Simulation summary

When an F atom (bonded to C; F-C 1.30 Å) of intact adsorbed hexafluorobutadiene on clean C54 TiSi₂(001) surface (areal coverage of 0.64 per square nanometer) is calculated with r²SCAN ΔSCF on r²SCAN+rVV10 geometries (remark: not checked against measurements; the thin slab distorts; the surface is metastable, as it has a lower form; at best metastable, as a reacted form is lower), the initial-state part of the F 1s shift (relative to F bonded to C in gaseous C4F6, 1.31 Å from its heavy neighbour, after adding the adsorbate-free surface's work function) is 0.21 eV.

We ran ωB97M-V//ωB97X-D3(BJ) on the gas-phase dissociative electron attachment e⁻ + SiH2(NHtBu) → SiH2⁻ + NHtBu (remark: not checked against measurements) and found that its minimum energy thermochemically required for the reaction at 0 K is 2.14 eV.

When D022 TaNi₃ [I4/mmm] (single-crystalline, (001) top surface, in-plane current with I ⟂ [100], specularity parameter p = 0 at all surfaces) is calculated with r²SCAN + a Boltzmann size-effect model (remark: not checked against measurements; its bulk resistivity comes from a calculation that missed its lab check), the square-wire resistivity at 295 K and 5 nm linewidth is 24.7 micro-ohm cm, the square-wire resistivity at 295 K and 10 nm linewidth is 17.4 micro-ohm cm and the square-wire resistivity at 295 K and 20 nm linewidth is 13.2 micro-ohm cm.

When gaseous SnF4(PH3)⁺ (doublet, in loosely held pieces, cation of: tetrafluoro(phosphine)tin) is calculated with ωB97X-D3(BJ), the Sn Hirshfeld charge is 1.04 e, the Hirshfeld q_min(F) is -0.22 e, the highest Hirshfeld charge on any F atom is -0.21 e, the Hirshfeld spin on Sn is 0.01, the lowest spin population on an individual fluorine atom from Hirshfeld analysis is 0.00 and the highest F Hirshfeld spin population is 0.06.

We ran ωB97X-D3(BJ) on gaseous SeO2(OH)2⁺ (doublet, cation of: dihydroxodioxoselenium) and found that its Se Hirshfeld charge is 0.88 e, its minimum Hirshfeld atomic charge among terminal O atoms on the central Se is -0.19 e, its Hirshfeld charge of the most positive terminal O attached to the central Se is 0.03 e, its net Hirshfeld charge per coordinated OH group is 0.15 e, its Hirshfeld spin on Se is 0.03 and its lowest spin population from Hirshfeld analysis for a terminal oxygen attached to the selenium centre is 0.10.

We ran scalar-relativistic r²SCAN on a pair of neutral P and La atoms in vacuum (sign convention: + for a positive La end, state: lowest found) and found that its dipole moment function μ(R) at R = 1.2 Å is 3.04 D, its dipole moment function μ(R) at R = 1.3 Å is 2.10 D, its dipole moment function μ(R) at R = 1.4 Å is 2.93 D, its dipole moment function μ(R) at R = 1.5 Å is 3.13 D, its dipole moment function μ(R) at R = 1.6 Å is 2.55 D and its dipole moment function μ(R) at R = 1.8 Å is 3.92 D.

When scission of chemisorbed CH₃NCH into adsorbed CH₃NC and adsorbed H on CsCl-type RuSi(110) with Ru/Si termination is calculated with optB88-vdW//rev-vdW-DF2 (remark: not checked against measurements), the ΔE_rxn (species adsorbed separately) is 0.19 eV.

We ran scalar-relativistic Hartree-Fock on an isolated pair of neutral Ba and Pb atoms (lowest electronic state found, relative to the separate atoms) (remark: not checked against measurements; lacks spin-orbit coupling, which matters here) and found that its potential energy of interaction with the atoms 1.2 Å apart is 176.3 eV, its potential energy of interaction with the atoms 1.3 Å apart is 121.2 eV, its potential energy of interaction with the atoms 1.4 Å apart is 84.85 eV, its potential energy of interaction with the atoms 1.5 Å apart is 60.14 eV, its potential energy of interaction with the atoms 1.6 Å apart is 42.95 eV and its potential energy of interaction with the atoms 1.8 Å apart is 22.16 eV.

We ran scalar-relativistic LDA on an isolated pair of neutral Mn and Pd atoms (lowest electronic state found, relative to the separate atoms) (remark: not checked against measurements) and found that its potential energy of interaction with the atoms 1.2 Å apart is 41.05 eV, its potential energy of interaction with the atoms 1.3 Å apart is 24.71 eV, its potential energy of interaction with the atoms 1.4 Å apart is 14.98 eV, its potential energy of interaction with the atoms 1.5 Å apart is 7.978 eV, its potential energy of interaction with the atoms 1.6 Å apart is 3.459 eV and its potential energy of interaction with the atoms 1.8 Å apart is -1.211 eV.

When a surface Ni atom (bonded to 4 Si, and to O of the adsorbate; 0.1 Å above the adsorbate-free surface's top heavy atom) beside intact adsorbed RuO4 on bare NiSi(010), in the setting Pnma, whose b is the shortest axis (coverage 0.89 per nm²) is calculated with r²SCAN ΔSCF on r²SCAN+rVV10 geometries (remark: its lab check passed, but had no case like this; the thin slab distorts; the surface is metastable, as it has a lower form; partly dissociated, with a bond stretched by over 18%; at best metastable, as a reacted form is lower), the Ni 2p3/2 binding energy shift relative to the substrate peak is -0.34 eV, the Ni 2p3/2 CLS in the initial-state approximation, relative to the substrate peak is -0.30 eV and the final-state component of the Ni 2p3/2 CLS (referenced to the substrate line) is -0.04 eV.

When a pair of neutral F and Mo atoms in vacuum (lowest-energy spin-unrestricted solution found) is calculated with scalar-relativistic r²SCAN, the net unpaired electron count at an internuclear distance of 1.1 Å is 1, the net unpaired electron count at an internuclear distance of 1.2 Å is 1, the net unpaired electron count at an internuclear distance of 1.3 Å is 1, the net unpaired electron count at an internuclear distance of 1.4 Å is 5, the net unpaired electron count at an internuclear distance of 1.5 Å is 5 and the net unpaired electron count at an internuclear distance of 1.6 Å is 5.

When a Sc_Ga center in corundum-type Ga₂O₃ is calculated with r²SCAN (remark: this charge state isn't settled), the distance between Sc and its nearest neighbor O in the +1 charge state is 1.97 Å and the displacement of Sc from the lattice site in charge state +1 is 0.10 Å.

We ran B2GP-PLYP-D3(BJ)//ωB97X-D3(BJ) on the dissociation of TaO(NH₂)₂ into Ta(NH₂)₂ and O in the gas phase (remark: not checked against measurements) and found that its BDE(0 K) is 8.37 eV.

We ran ωB97M-V/SMD//B3LYP-D4 on the first transition state in the aqueous cleavage of the Si-N bond of Si(NH2)2(OH)-NHSiH3 (a cluster model of silicon nitride) by water (helped by H2PO4⁻) (3 further explicit waters, etchant at 1 mol/L, associative path; at this point: Si-O forms) and found that its Wiberg index of the scissile Si–N bond to the leaving group is 0.81, its partial charge on the central Si from IAO population analysis is 1.82 e and its IAO atomic charge on the departing N atom is -1.20 e.

We ran harmonic transition-state theory on optB88-vdW//rev-vdW-DF2 on the reaction Mo(CH2CHCH2)Cp(CO)2* + O* → Mo(CH2CHCH2)(CO)2* + cyclo[CH(O)CHCHCHCH]* on Mo(110) (remark: the same calculation in rev-vdW-DF2 missed its lab check on barriers; the saddle is only one stage's, and another may be higher; DFT didn't follow the whole path) and found that its log10 of the forward rate constant in s⁻¹ at 200 °C, per site at unit coverages is -23.1, its log10 of the forward rate constant in s⁻¹ at 300 °C, per site at unit coverages is -16.9, its log10 of the forward rate constant in s⁻¹ at 400 °C, per site at unit coverages is -12.5 and its 300 °C reverse rate constant per site at unit coverages, log10(k/s⁻¹) is -6.6.

We ran ωB97M-V/SMD//B3LYP-D4 on the intermediate in the aqueous oxidation of the Si-Si bond of Si(SiH3)2(OH)-SiH3 (a cluster model of silicon) by HO2⁻ (3 further explicit waters, etchant at 1 mol/L, multistep oxidation; at this point: adduct) and found that its Wiberg bond order between the central Si and the leaving Si is 0.90, its partial charge on the central Si from IAO population analysis is 0.78 e and its IAO atomic charge on the departing Si atom is 0.28 e.

When a free-standing (111) film of 5 cation layers cut from rhombohedral (R3) HfO2 (indexed on a 5.1 × 5.1 × 5.1 Å cell, 1×2 cell, with 1 × (O²⁻ added on the positive face and O²⁻ taken off on the negative face) per 88 Å² cell, faces named by its polarization as cut) is calculated with r²SCAN on r²SCAN+rVV10 geometries (remark: not checked against measurements), the E_rel of the parent crystal (reference: bulk monoclinic P21/c) is 203.7 meV per cation.

We ran ωB97M-V//ωB97X-D3(BJ) on gaseous TeEtF (name: ethylfluorotellurium) and found that its Te 5p contribution to the orbital occupied by the extra electron at the optimized anion geometry is 76 %, its F 2p contribution to the orbital occupied by the extra electron at the optimized anion geometry is 16 %, its added-electron orbital character not attributable to occupied free-atom shells (geometry-optimized anion) is 6 % and its RMS orbital radius of the additional electron in the relaxed negative ion is 1.9 Å.

When the reaction C2H3O2* + H2 → AcOH + H* at a full inhibitor layer of acetic acid (bound by AcOH + OH* → C2H3O2* + H2O; 5.4 per nm²) on a-Al₂O₃ slab with 7.2 surface OH per nm² (in-plane cell area 1.11 nm², pressure of the gas 10 Pa) is calculated with transition-state theory on optB88-vdW//r²SCAN+rVV10 (remark: r2SCAN+rVV10 missed its lab check on layers' densities and losses; one patch of a glass that a learned potential made; the loss may only thin the layer; the reference surface relaxed to a lower form; the slab has a lower form), the log10 of net reaction events per site per second at 150 °C, disregarding competing reactions is -16.1, the log10 of net reaction events per site per second at 250 °C, disregarding competing reactions is -11.7, the log10 of net reaction events per site per second at 350 °C, disregarding competing reactions is -9.0 and the log10 of net reaction events per site per second at 450 °C, disregarding competing reactions is -7.3.

When the gas-phase reaction In(vinyl)3 → InH(vinyl)2 + C2H2 is calculated with ωB97M-V//PBE0-D3(BJ) (remark: not checked against measurements), the reaction enthalpy at 298 K is 154.8 kJ mol⁻¹, the reaction Gibbs energy, ΔrG, at T = 298 K and p = 1 bar is 112 kJ mol⁻¹, the reaction Gibbs energy, ΔrG, at T = 500 K and p = 1 bar is 81 kJ mol⁻¹ and the reaction Gibbs energy, ΔrG, at T = 700 K and p = 1 bar is 49 kJ mol⁻¹.

We ran r²SCAN with HSE06 band edges on a Mg_Si center in sinoite (Si₂ON₂) (μi = μi(pure element) for every species) (remark: an unsure finite-size correction; not checked against measurements) and found that its formation energy for EF in the middle of the band gap is 2.51 eV and its most stable charge state with the Fermi level at midgap is -2 e.

We ran PBEsol on rescaled r²SCAN geometries on an additional N atom in a-Ta₄N₅ (averaged over structural models, ZPE neglected) (remark: not checked against measurements; an unconverged hop may be higher; exchange with the host's own atoms wasn't searched, and may be easier; for H in metallic glasses such barriers are mostly above the measured ones; a learned potential made the glass) and found that its activation energy for permeation per atom relative to N₂ gas is 1.69 eV.

We ran LC-ωPBE-D3(BJ)/SMD//B3LYP-D4 on aqueous Si-O scission with HCl as the etching species (SiF₃-OSiH₃ cluster for SiO₂) (associative mechanism, 3 additional explicit waters, preformed etchant complex at 1 mol/L) (remark: this method missed its lab check) and found that its ΔGRC relative to isolated reactants (T = 25 °C) is 23.5 kJ mol⁻¹, its Gibbs free energy of the first transition state (Si-O bond formation) relative to the separated reactants at 25 °C is 42.5 kJ mol⁻¹, its free energy of intermediate 1 (adduct) at 25 °C with respect to the separated reactants is 32.2 kJ mol⁻¹, its ΔG‡(TS2, H transfer) measured from the separated reactants at 25 °C is 60.2 kJ mol⁻¹, its Gibbs free energy change from the separated reactants to the second intermediate, an adduct, at 25 °C is 37.4 kJ mol⁻¹ and its G(TS3) − G(separated reactants) at 25 °C for forming the Si–Cl bond with 2 H transfers is 66.9 kJ mol⁻¹.

We ran ωB97M-V/SMD//B3LYP-D4 with no outer waters on [Ni(C₃H₄N₂)(H₂O)₅]²⁺(aq) (octahedral, triplet, ligand bound by 1 ring N, protonated at ring N; ligand, in any protonation state: pyrazole) and found that its IAO net charge q(Ni) is 1.39 e, its intrinsic atomic orbital charge on the pyrazole ligand is 0.12 e, its mean IAO charge of the aqua ligands is 0.10 e, its q_IAO(most positive H) is 0.437 e and its unpaired spin population on the Ni atom is 1.77.